Simulation summary

Within DFT (r2SCAN), indium gallium zinc oxide (InGaZnO₄) (R3m) (-2% biaxial strain in the (0001) plane) is found to have a cell parameter a of 3.253 Å, a lattice parameter c of 26.29 Å, a crystal density of 6.492 g/cm3, a ⟨dNN⟩ of 1.976 Å, a shortest O nearest-neighbour distance of 1.878 Å and a distance from O to its farthest first-shell neighbor of 2.178 Å. In the lab, InGaZnO4 (R-3m) shows a density of 6.1 g/cm³ (single crystal, epitaxial film, X-ray reflectivity). H5NCl2 (Imm2) (at 4 GPa) was studied in HSE06+D3, where its cell parameter a equals 5.227 Å, its length of lattice vector b equals 5.487 Å, its lattice parameter c equals 6.521 Å, its crystal density equals 1.597 g/cm3, its ⟨dNN⟩ equals 1.211 Å and its shortest H nearest-neighbour distance equals 1.026 Å. PtHfSi (F4̄3m) (at 2.5 GPa) was studied in DFT (r2SCAN), where its cell parameter a equals 6.035 Å, its crystal density equals 12.14 g/cm3, its ⟨dNN⟩ equals 2.613 Å, its shortest Hf nearest-neighbour distance equals 2.613 Å, its distance from Hf to its farthest first-shell neighbor equals 2.613 Å and its (V − V0)/V0 equals -1.359 %. Within DFT (r2SCAN), ordered AgScS₁.₅Se₀.₅ (C2) (-1% biaxial strain in the (001) plane) is found to have a cell parameter a of 12.94 Å, a length of lattice vector b of 5.803 Å, a lattice parameter c of 5.903 Å, a crystal density of 4.013 g/cm3, a ⟨dNN⟩ of 2.485 Å and a shortest Se nearest-neighbour distance of 2.563 Å. Within DFT (r2SCAN), distrontium divanadate (Sr₂V₂O₇) (C2/m) is found to have a cell parameter a of 7.605 Å, a length of lattice vector b of 9.711 Å, a lattice parameter c of 4.994 Å, a crystal density of 3.573 g/cm3, a ⟨dNN⟩ of 1.843 Å and a cell angle beta (conventional cell) of 101.3 deg. Within DFT (r2SCAN), ordered Cd₀.₅Hg₀.₅S₀.₅Te₀.₅ (R3m) (-2.4% biaxial strain in the (10-10) plane) is found to have a cell parameter a of 4.474 Å, a lattice parameter c of 42.13 Å, a crystal density of 6.623 g/cm3, a ⟨dNN⟩ of 2.623 Å, a shortest Hg nearest-neighbour distance of 2.617 Å and a distance from Hg to its farthest first-shell neighbor of 2.822 Å. Cu2ZnSnSe4 (I-42m) (-1.6% uniaxial strain along [110]) was studied in DFT (PBEsol), where its cell parameter a equals 5.617 Å, its lattice parameter c equals 11.42 Å, its crystal density equals 5.780 g/cm3, its ⟨dNN⟩ equals 2.412 Å, its shortest Sn nearest-neighbour distance equals 2.585 Å and its distance from Sn to its farthest first-shell neighbor equals 2.592 Å. Experiment gives unstrained Cu2ZnSnSe4 (stannite, I-42m) a = 5.684, c = 11.353 Å (XRD) and a density of 5.67 g/cm³ (298 K). Within DFT (r2SCAN), Au6Ag (P4/mmm) is found to have a cell parameter a of 4.018 Å, a lattice parameter c of 8.159 Å, a crystal density of 16.26 g/cm3 and a ⟨dNN⟩ of 2.804 Å. GaN (R3m) (+0.8% biaxial strain in the (0001) plane) was studied in DFT (r2SCAN), where its cell parameter a equals 3.207 Å, its lattice parameter c equals 38.79 Å, its crystal density equals 6.038 g/cm3, its ⟨dNN⟩ equals 1.952 Å, its shortest Ga nearest-neighbour distance equals 1.950 Å and its distance from Ga to its farthest first-shell neighbor equals 1.958 Å. In the lab, unstrained GaN (wurtzite, P63mc) shows a density of 6.15 g/cm³. ordered Zr₁.₅Ti₁.₅Te₂ (Amm2) (-1% uniaxial strain along [100]) was studied in r2SCAN+D3(BJ), where its cell parameter a equals 5.055 Å, its length of lattice vector b equals 5.113 Å, its lattice parameter c equals 18.16 Å, its crystal density equals 6.564 g/cm3, its ⟨dNN⟩ equals 2.850 Å and its shortest Ti nearest-neighbour distance equals 2.813 Å. Within HSE06+D3, zirconium(IV) sulfide (ZrS₂) (P6₃mc) (-1.5% biaxial strain in the (0001) plane) is found to have a cell parameter a of 3.608 Å, a lattice parameter c of 12.20 Å, a crystal density of 3.752 g/cm3, a ⟨dNN⟩ of 2.544 Å, a shortest S nearest-neighbour distance of 2.544 Å and a distance from S to its farthest first-shell neighbor of 2.545 Å. In experiments on unstrained ZrS2 (C6 (CdI2 type), P-3m1), the density is 3.87 g/cm³ (298 K). Ta3NbVN5 (P3m1) was studied in DFT (r2SCAN), where its cell parameter a equals 2.910 Å, its lattice parameter c equals 14.16 Å, its crystal density equals 12.10 g/cm3 and its ⟨dNN⟩ equals 2.187 Å.